Computed values

According to G0W0@ωB97X-D3(BJ)//ωB97X-D3(BJ), gaseous Au(CNMe) (name: (methyl isocyanide)gold) (remark: not checked against measurements) has a binding energy of occupied level 1 (counted from the highest, with levels of like energy grouped) of 6.2 eV, a binding energy of occupied level 2 (counted from the highest, with levels of like energy grouped) of 9.1 eV, a binding energy of occupied level 3 (counted from the highest, with levels of like energy grouped) of 9.5 eV, a binding energy of occupied level 4 (counted from the highest, with levels of like energy grouped) of 10.0 eV, a binding energy of occupied level 5 (counted from the highest, with levels of like energy grouped) of 10.3 eV and a binding energy of occupied level 6 (counted from the highest, with levels of like energy grouped) of 13.7 eV.

At the r2SCAN ΔSCF on r2SCAN+rVV10 geometries level, an F atom (in BF2; bonded to B, and to Hf of the surface) of reacted BF3 (split into BF2 (on Hf and O) and F (on Hf)) on bare monoclinic HfO2(001) (coverage 0.95 per nm²) (remark: not checked against measurements; the surface is metastable, as it has a lower form; other products may be lower) shows a core-level F 1s binding-energy shift (relative to F bonded to B in gaseous BF3) of -2.76 eV, an initial-state part of the F 1s shift (relative to F bonded to B in gaseous BF3) of -0.22 eV and a final-state (screening) part of the F 1s shift (relative to F bonded to B in gaseous BF3) of -2.54 eV.